Computed values

When Eu2SiSe4 (P21/m, No. 11) is calculated with r²SCAN+rVV10 (remark: the magnetic order is undecided), the magnetic moment is 2.00 μB per atom.

We ran DFT (PBE) on K2Mn3S4 (Ibam) and found that its magnetic moment is 0.00 μB per atom.

We ran r²SCAN+U on Mn2MoO5 (C2/m, No. 12) and found that its magnetic moment is 0.00 μB per atom.

We ran r²SCAN+rVV10 on PtZrSe2S2 (P-3m1, No. 164) and found that its magnetic moment is 0.00 μB per atom.

When Ti2Fe2GeAs (Pmc21, No. 26) is calculated with DFT (r2SCAN), the magnetic moment is 0.00 μB per atom.

We ran DFT (r2SCAN) on Tl2RhF6 (I4/mmm, No. 139) and found that its magnetic moment is 0.00 μB per atom.

We ran r²SCAN+rVV10 on BeTiN2 (P3m1) and found that its magnetic moment is 0.00 μB per atom.

When Sc2BeB5 (R-3m, No. 166) is calculated with DFT (PBE), the magnetic moment is 0.00 μB per atom.

We ran r²SCAN+rVV10 on chalcopyrite MnSiP2 and found that its magnetic moment is 0.00 μB per atom.

We ran r²SCAN+U on spinel Ni2CoO4 (Fd-3m, No. 227) and found that its magnetic moment is 0.14 μB per atom.

We ran DFT (PBE) on Mn5Pt4Sb4 (P-43m, No. 215) and found that its magnetic moment is 1.00 μB per atom.

We ran DFT (r2SCAN) on weberite-type Na2Te2O7 and found that its magnetic moment is 0.00 μB per atom.